First-principles data

| compound | space group | system | method | remark | result |
|---|---|---|---|---|---|
| slab model of the orthorhombic Pca21 Hf0.5Zr0.5O2 (001) surface (free-standing, 6 cation layers) | - | c-axis polarization, Hf and Zr occupying alternate planes, 1×2 lateral cell, adsorbed F⁻ on the positive face and F on O sites on the negative face, each at a coverage of 3 per 53 Å² | r²SCAN+rVV10 | not checked against measurements; it may have no barrier to the lower form; only metastable | ⟨M–F⟩ bond length of 2-coordinated F at the negative polar (P⁻) termination 2.17 Å; Bader charge averaged over F atoms bound to 2 cations on the face with negative polarization charge -0.76 e; ⟨M–O⟩ bond length of 2-coordinated O at the negative polar (P⁻) termination 1.97 Å; Bader charge averaged over O atoms bound to 2 cations on the face with negative polarization charge -1.22 e; ⟨M–O⟩ bond length of 3-coordinated O at the negative polar (P⁻) termination 2.15 Å; Bader charge averaged over O atoms bound to 3 cations on the face with negative polarization charge -1.33 e |
| amorphous oxide of In and Ga in the atomic ratio 1:2 | - | O atom (bonded to 3 Ga; 1.55 Å from the defect) at an O vacancy (charge 0; the missing O was bonded to 1 In and 2 Ga; nearest metals Ga at 1.6 Å, Ga at 1.8 Å, In at 2.2 Å, Ga at 3.2 Å and Ga at 3.5 Å) | DFT-r2SCAN | such values missed their lab check; a learned potential made the glass | C_Q(¹⁷O) 3.67 MHz; electric-field-gradient (EFG) asymmetry η 0.73 |
| Σ21 (111) twist grain boundary in diamond-cubic Si | - | - | DFT-r2SCAN | - | radius of the largest sphere that contains no nucleus 2.68 Å |
| 3C-gallium phosphide | - | gallium monovacancy (V_Ga), -3 charge state, 1 × 10²⁰ defects per cm³, excluding phonon scattering by free carriers | r²SCAN + T-matrix and Boltzmann transport | this method missed its lab check on dopants that give free carriers; the defect's scattering is probably a little low; the change in the bonds probably reaches beyond the atoms calculated; a lower structure may have been missed; this charge state may not be the stable one | relative reduction in κph (300 K) 69 %; extra thermal resistivity at room temperature 21 m K/kW |
| B3 aluminum antimonide | - | molybdenum at the aluminum position | r²SCAN+rVV10 with HSE06 band edges | unreliable, as a larger cell changes the relaxation energy greatly | ⟨ħω⟩ (e⁻ capture, initial q = +1) 25 meV |
| trimolybdenum silicide | Pm-3n | vacant silicon site | RPBE + transition-state theory with r²SCAN vibrations | the same calculation in r2SCAN missed its lab check on diffusion in compounds; an unusually large prefactor, for which the harmonic approximation is untested | base-10 logarithm of the defect diffusivity in cm²/s at 300 °C -34.7 |
| amorphous 2:3:1 indium-gallium-zinc oxide | - | O atom (bonded to 1 In and 2 Ga; 3.88 Å from the defect) at an O vacancy holding one H (charge +1; as H on metal; the missing O was bonded to 1 In and 2 Ga; nearest metals Ga at 1.8 Å, In at 2.2 Å, Ga at 2.9 Å, Ga at 3.4 Å and Ga at 3.6 Å) | HSE06 on r²SCAN geometries | such values missed their lab check; a learned potential made the glass; includes a lasting rearrangement of the glass | C_Q(¹⁷O) 5.07 MHz |
| amorphous In-Ga-Zn oxide (In:Ga:Zn = 1:3:2) | - | O atom (neighbours Ga at 1.91 Å (which has 3 O), Ga at 2.00 Å (5 O), Zn at 2.05 Å (4 O), Zn at 2.17 Å (4 O); 3.16 Å from the defect) at an O vacancy (charge +1; the missing O was bonded to 1 In, 1 Ga and 2 Zn; nearest metals Ga at 1.6 Å, Zn at 1.9 Å, Zn at 2.3 Å, In at 2.7 Å and Ga at 3.5 Å) | HSE06 on r²SCAN geometries | not checked against measurements; a learned potential made the glass; this form is never the stable one in HSE06 | ¹⁷O isotropic hfcc -42.7 MHz; ¹⁷O HFC tensor principal value of least magnitude -32.3 MHz; intermediate-magnitude principal value of the ¹⁷O hyperfine tensor -32.6 MHz; principal value of A(¹⁷O) with the largest magnitude -63.2 MHz |
| SiHMe3 adsorbed on β-Si3N4(0001) with 6.0 NH2 and 6.0 NH per nm² | - | molecular adsorption, coverage 0.67 nm⁻² | r²SCAN+rVV10 | - | adsorbate net charge from Bader analysis -0.01 e; E_vac(after adsorption) − E_vac(before adsorption) 0.24 eV |
| bilayer of a-HfO2 on top of a-In3GaZn2O8 | - | O atom (bonded to 3 Hf at 2.12 to 2.34 Å; 3.5 Å from the defect's centre; 2.1 Å into the amorphous HfO2 from the interface) at an O vacancy (charge +2; 4.4 Å into the amorphous HfO2 from the interface) in a stack | PBEsol ΔSCF on HSE06 geometries | atoms' shifts narrowly missed their lab check; one small model of the interface; includes a wider rearrangement of the stack; atoms move off their sites; the defect has rebonded away from its first site | O 1s chemical shift relative to the same atom in the absence of the defect 0.98 eV; initial-state contribution to the O 1s core-level shift relative to the same atom without the defect 1.11 eV; final-state component of the O 1s CLS vs. the same atom in the defect-free cell -0.13 eV |
| pristine RuAl(110) | - | surface Ru atom (bonded to H, 6 Al and 4 Ru, and to Al of the adsorbate; 0.1 Å above the adsorbate-free surface's top heavy atom) beside reacted AlHMe2 (split into C2H6Al (on Ru) and H (on Ru)), 1.00 nm⁻² coverage | r²SCAN on r²SCAN+rVV10 geometries | other products may be lower | atoms-in-molecules (AIM) charge on Ru in the ground state -2.14 e; atoms-in-molecules (AIM) charge on Ru with the core vacancy present and its charge counted -1.89 e |
| the gas-phase dissociative electron attachment e⁻ + MoO2Br → MoO2⁻ + Br | - | - | B2GP-PLYP-D3(BJ)//ωB97X-D3(BJ) | not checked against measurements | thermodynamic energy threshold E_thr at 0 K 2.19 eV |